DFT results

Calculations on a (110) slab of PPtRu (about 8 Å thick) with HISS+SOC yield a calculated electronic band gap of 0.00 eV.

With DFT-r2SCAN, we obtain for Ge3MoSi3W2 (Amm2, orthorhombic) a calculated electronic band gap of 0.00 eV.

Calculations on Cl4Hf (P2/c, monoclinic) with HSEsol yield a calculated electronic band gap of 5.15 eV.

With HISS, we obtain for a (11-20) film of V2AlC (about 7 Å thick (on the ordered crystal's own axes), with Sn for the outermost Al) a calculated electronic band gap of 0.00 eV.

Calculations on the Au2PRbSe4 (100) surface (I222, orthorhombic) (12.8 Å film) with DFT-PBEsol yield a calculated electronic band gap of 1.19 eV.

With GAM, we obtain for a (110) slab of Fe4Ir (about 9 Å thick ({310} on the underlying cubic axes), with Ru for the outermost Fe) a calculated electronic band gap of 0.00 eV.

With DFT-HSE06, we obtain for BaCaZn (P4/mmm) a calculated electronic band gap of 0.00 eV.

With DFT-HSE06, we obtain for GePdZr (Cmc21, orthorhombic) a calculated electronic band gap of 0.00 eV.

With DFT-PBEsol, we obtain for In3Te2 (R-3m, rhombohedral) a calculated electronic band gap of 0.00 eV.

Calculations on the In2MgSc3 (110) surface (P4/mmm, tetragonal) (10.0 Å film) with DFT (LDA) yield a calculated electronic band gap of 0.00 eV.

With DFT-HSE06, we obtain for the (100) surface of Cs2SnBrI3 (Immm) (11.5 Å film) a calculated electronic band gap of 1.85 eV.

With DFT-PBEsol, we obtain for the BaLiP (11-20) surface (P63/mmc, hexagonal) (4.5 Å film) a calculated electronic band gap of 0.29 eV.

Calculations on CoRuSi2Ta2 (R-3m, rhombohedral) with DFT-HSE06 yield a calculated electronic band gap of 0.00 eV.

Calculations on the TaW3 (010) surface (Immm, orthorhombic) (6.7 Å film) with DFT-HSE06 yield a calculated electronic band gap of 0.00 eV.

With DFT-HSE06, we obtain for the (010) surface of InAlSe2 (P-1) (5.0 Å film) a calculated electronic band gap of 2.16 eV.

With TM, we obtain for AgCu2Pd3 (P-3m1, trigonal) a calculated electronic band gap of 0.00 eV.

Calculations on FrK2Ag2AuBi2 (C2/m) with DFT-HSE06 yield a calculated electronic band gap of 1.41 eV.

Calculations on the GaGePt2Sr (100) surface (P4/nmm, tetragonal) (4.3 Å film) with DFT-HSE06 yield a calculated electronic band gap of 0.00 eV.

With DFT-r2SCAN, we obtain for CsRbCa2Bi2 (P4mm) a calculated electronic band gap of 1.42 eV.

Calculations on S8TiV3 (Immm, orthorhombic) with MS-PBEl yield a calculated electronic band gap of 0.00 eV.

With DFT-PBEsol, we obtain for Cr6Ge6Nb (P6/mmm, hexagonal) a calculated electronic band gap of 0.00 eV.

Calculations on the CuGa6Pd5 (010) surface (Cmmm, orthorhombic) (19.5 Å film) with SOGGA yield a calculated electronic band gap of 0.00 eV.

Calculations on an atomically thin sheet of Br6Cu2Sn (R-3, rhombohedral) (3 layers) with HSE06+D3 yield a calculated electronic band gap of 1.67 eV.

Calculations on K2PbW2O8 (R-3m) with DD-PBE0 yield a calculated electronic band gap of 6.19 eV.

Calculations on the (100) surface of Mg2Ir2Si (P4/mbm) (12.2 Å film) with TM yield a calculated electronic band gap of 0.00 eV.

Calculations on a (110) film of MgNi2Ga (about 8 Å thick, with Al for the outermost Ga) with DFT-HSE06 yield a calculated electronic band gap of 0.00 eV.

Calculations on the Be2MgSe3 (010) surface (Cc, monoclinic) (17.3 Å film) with HSEsol yield a calculated electronic band gap of 3.50 eV.

With DFT (LDA), we obtain for the Ba2Cu3O5 (010) surface (Immm, orthorhombic) (7.9 Å film) a calculated electronic band gap of 0.00 eV.

With SOGGA, we obtain for the Ge2LaNiPd (100) surface (P4/nmm, tetragonal) (8.4 Å film) a calculated electronic band gap of 0.00 eV.

Calculations on B4Ta3V (Cm, monoclinic) with DFT-r2SCAN yield a calculated electronic band gap of 0.00 eV.

Calculations on La2N2Pt (Fmmm, orthorhombic) with HSE12s (remark: doubtful) yield a calculated electronic band gap of 0.21 eV.

Calculations on the Ga2Ru2Sc (100) surface (P4/mbm, tetragonal) (7.0 Å film) with DFT-HSE06 yield a calculated electronic band gap of 0.00 eV.